[HSE06] trigonal BaLaNi₂Bi₂ in P3̄m1, trigonal (remark: without LO-TO splitting): highest zone-center phonon frequency = 173 cm⁻¹
[r2SCAN+D3(BJ)] orthorhombic CuSiSO₂ in Pmc2₁, orthorhombic, external pressure of 1 GPa (remark: without LO-TO splitting): highest zone-center phonon frequency = 966 cm⁻¹
[PBEsol] MgCdZn3Se5 in R3m, on the lattice of MgCdZn3S5 (remark: without LO-TO splitting): highest zone-center phonon frequency = 385 cm⁻¹
[PBEsol] tetragonal InGeGaTe₃ in I4mm, tetragonal, ε_biax = +2% in the (100) plane, all other strains zero (remark: without LO-TO splitting): highest zone-center phonon frequency = 142 cm⁻¹
[r²SCAN] monoclinic tungsten(VI) oxide in P2₁/c, monoclinic (remark: doubtful: the cells may differ in a second way, such as a distortion that only some of them made, so their differences needn't come from the stated change; without LO-TO splitting): highest zone-center phonon frequency = 1077 cm⁻¹
[r²SCAN] rhombohedral Na₂TaBiO₆ in R3, rhombohedral, +1.6% equibiaxial strain in (0001) (remark: without LO-TO splitting): highest zone-center phonon frequency = 812 cm⁻¹
[r²SCAN] hexagonal GdCuO₂ in P6₃/mmc, hexagonal, external pressure of 1.5 GPa (remark: without LO-TO splitting): highest zone-center phonon frequency = 737 cm⁻¹
[PBEsol] tetragonal Ti₂Pd₂NiCuZn₂ in P4̄m2, tetragonal (remark: without LO-TO splitting): highest zone-center phonon frequency = 254 cm⁻¹
[LDA] rhombohedral BeMg₃STe₃ in R3m, rhombohedral (remark: without LO-TO splitting): highest zone-center phonon frequency = 449 cm⁻¹
[PET-OMat-S (machine-learned potential)] Rh10SnPb in C2/m, +2% uniaxial strain along [100] (remark: without LO-TO splitting): highest zone-center phonon frequency = 211 cm⁻¹
[HSE06] Li2SiSe3 in Imm2, on the lattice of Li2GeSe3 (remark: without LO-TO splitting): highest zone-center phonon frequency = 481 cm⁻¹
[rVV10] monoclinic ZrW₂S₅Se in Cm, monoclinic, +1.5% equibiaxial strain in (001) (remark: without LO-TO splitting): highest zone-center phonon frequency = 400 cm⁻¹